Simulation summary

ZrNi2Si2 in I4/mmm, (100) surface, 5.6 Å film
functional: r2SCAN
electron work function: 4.57 eV

TiCo2Al in P4/mmm, no. 123, Nb-on-Ti substitution, site fraction 1/8
functional: SevenNet-l3i5 (machine-learned potential)
substitution energy: 0.97 eV